First-principles data

* K3Ac2BiS6 (C2/m): r²SCAN+rVV10 out-of-plane (⊥ ab) electron effective mass m* 0.62 m_e, electron effective mass along a 0.94 m_e, electron effective mass along b 0.97 m_e
* Na2USnSe4 (P2/m): r²SCAN+rVV10 electron effective mass along b 3.6 m_e
* ZnCr2O(PO4)2 (Pnma): r²SCAN+U electron effective mass along b 6.6 m_e, electron effective mass along a 15 m_e, electron effective mass along [001] 37 m_e
* ZnVP2O7 (P2_1/c): r²SCAN+U conduction-band effective mass at 13° from [10−1] 0.49 m_e, electron effective mass along b 0.51 m_e, conduction-band effective mass at 3° from [101] 0.63 m_e
* C12H12CdCl2N2 (C2/c): r²SCAN+rVV10 electron effective mass along [001] 2.9 m_e
* YBiO3 (R3c): DFT (r2SCAN) electron effective mass in the ab plane 0.91 m_e, electron effective mass along [001] 0.73 m_e
* Fe(SeO4)F (C2/c): r²SCAN+U me* (19° from a*) 3.3 m_e, electron effective mass along b 3.7 m_e, conduction-band effective mass at 19° from the c axis 15 m_e
* Sr11(CN2)2N6 (P4_2/mnm): DFT (r2SCAN) electron effective mass in the ab plane 0.46 m_e, electron effective mass along [001] 0.55 m_e
* RbBeSnCl5 (C2/c): r²SCAN+rVV10 electron effective mass along b 1.2 m_e, conduction-band effective mass at 10° from [10−1] 1.5 m_e, conduction-band effective mass at 6° from [101] 2.9 m_e
* Pr2OCl3 (C2/m): r²SCAN+rVV10 conduction-band effective mass at 18° from [10−1] 2.7 m_e, electron effective mass along b 3.3 m_e, conduction-band effective mass at 6° from [101] 4.4 m_e
* MgAl(HPO4)(PO4)·2H2O (P2_1): DFT (r2SCAN) conduction-band effective mass at 5° from [101] 0.53 m_e, conduction-band effective mass normal to that direction 0.51 m_e
* Ca5TaN5 (Pbcm): DFT (r2SCAN) electron effective mass along b 0.39 m_e, electron effective mass along [001] 0.41 m_e, electron effective mass along a 0.54 m_e